DFT results

## film of Cu(111) on antifluorite-structured Na2O(111)
r2SCAN+rVV10 results
remark: this method failed a lab check: a work of adhesion's change between two substrates
work of separation: 0.59 J/m²
work of adhesion (at most twice the metal's surface energy): 0.59 J/m²
contact angle: 133 degrees

## Sb2AsS2(20-1) grown on SiGe(110)
r2SCAN+rVV10 results
work of separation: 0.90 J/m²
shortest distance across: 2.11 Å
interface dipole: -0.27 eV

## I-43d Cu15Si4(100) on P3221 CaIr2P2(10-10)
r2SCAN+rVV10 results
remark: this method failed a lab check: work of separation
work of separation: 2.34 J/m²

## Co2MnSn(110) grown on TiAl(110)
r2SCAN+rVV10 results
work of separation: 3.31 J/m²
shortest distance across: 2.37 Å
contact potential: 0.41 eV

## film of Au(111) on monoclinic tungsten trioxide-structured WO3(001)
r2SCAN+rVV10 results
remark: this method failed a lab check: a work of adhesion's change between two substrates
work of separation: 0.42 J/m²
work of adhesion (at most twice the metal's surface energy): 0.42 J/m²
contact angle: 131 degrees

## film of Cu(111) on ThH2-structured Pt2Si(100)
r2SCAN+rVV10 results
work of separation: 3.13 J/m²
work of adhesion (at most twice the metal's surface energy): 3.13 J/m²
contact angle: 46 degrees
spacing: 2.10 Å

## film of Pb(111) on rutile-structured IrO2(110)
r2SCAN+rVV10 results
remark: this method failed its lab check
work of separation: 1.81 J/m²
work of adhesion (at most twice the metal's surface energy): 0.93 J/m²
contact angle: 0 degrees

## NiAl(110) grown on AlTaO4(010)
r2SCAN+rVV10 results
remark: this method failed a lab check: work of separation
work of separation: 1.12 J/m²

## Ru(10-10) grown on PbF4(001)
r2SCAN+rVV10 results
remark: this method failed a lab check: work of separation
work of separation: 3.52 J/m²

## film of Na(110) on Si-terminated X1 oxyorthosilicate-structured La2SiO5(010)
r2SCAN+rVV10 results
remark: this method failed a lab check: a work of adhesion's change between two substrates
work of separation: 0.56 J/m²
work of adhesion (at most twice the metal's surface energy): 0.53 J/m²
contact angle: 0 degrees

## C2/m TaAs2(20-1) on I-42d MgGeAs2(110)
r2SCAN+rVV10 results
remark: this method failed a lab check: work of separation
work of separation: 1.42 J/m²

## BaSiO3(001) grown on cubic ZnS(110)
r2SCAN+rVV10 results
work of separation: 0.87 J/m²
shortest distance across: 2.01 Å
interface dipole: -2.33 eV

## SiO2(001) (P4_12_12) grown on Ca2V2O7(100)
r2SCAN+rVV10 results
work of separation: 1.92 J/m²
shortest distance across: 1.65 Å
interface dipole: 3.37 eV

## Pm-3m PbTiO3(110) on Pnnm FeSe2(101)
r2SCAN+rVV10 results
work of separation: 0.92 J/m²
shortest distance across: 1.88 Å
interface dipole: -0.51 eV

## MgAu(110) grown on VIr3(110)
r2SCAN+rVV10 results
work of separation: 3.56 J/m²
shortest distance across: 2.65 Å
contact potential: -0.60 eV

## Pnnm Pd2B(101) on I-42d CuAlS2(101)
r2SCAN+rVV10 results
remark: this method failed a lab check: work of separation
work of separation: 1.28 J/m²